First-principles data

We ran r2SCAN+rVV10 on the reaction Ti-O + NH3 → Ti-NH2 + H-O of one molecule with one Ti-O bond in amorphous phase of SrTiO3 (at one 1.77 Å bond picked for a low transition state, with the attacked Ti bonded to 5 O, and the leaving O to 1 Ti and 3 Sr at angles of 91°, 100° and 147° to the bond, in the product) (remark: a learned potential made the glass; other bonds change too; the attacked bond doesn't fully break) and found that its separation between the Ti under attack and the departing O is 2.19 angstrom, its d(Ti–N) between the attacked atom and the N from the molecule is 2.28 angstrom, its internuclear distance r from the transferred H to the N of the attacking molecule is 1.94 angstrom and its interatomic distance between the departing O and the migrating H is 0.97 angstrom.
When the reaction Ti-O + H2S → Ti-SH + H-O of one molecule with one Ti-O bond in amorphous phase of TiO2 (pre-reactive complex, one site selected for low ETS: d(Ti–O) = 1.88 Å, CN(attacked Ti) = 6 O, CN(leaving O) = 3 Ti, angles to the bond 94° and 131°) is calculated with r2SCAN+rVV10 (remark: a learned potential made the glass; other bonds change too), the separation between the Ti under attack and the departing O is 1.92 angstrom, the d(Ti–S) between the attacked atom and the S from the molecule is 2.60 angstrom, the internuclear distance r from the transferred H to the S of the attacking molecule is 1.35 angstrom and the interatomic distance between the departing O and the migrating H is 2.47 angstrom.